DFT results

| Compound | Space group | Functional | Remark | ΔE_mix vs. P-4c2 Ru2Ge3 and P-4c2 Ru2Si3 [meV/atom] |
|---|---|---|---|---|
| Ru4Si3Ge3 | C222, #21 | LDA | doubtful: it includes the strain energy of another functional's geometry | 20.43 |